* amorphous AuAl2, melt-quenched: PBEsol (remark: a learned potential made the glass) minimum Au–Au nearest-neighbour separation 2.74 Å, minimum Au–Al nearest-neighbour separation 2.43 Å, minimum Al–Al nearest-neighbour separation 2.56 Å